We ran r2SCAN+rVV10 on Cs3CeEr2S6 (space group C2/m) and found that its dNN(Er–S) is 2.74 Å, its dNN(Ce–S) is 2.86 Å and its dNN(Cs–S) is 3.41 Å.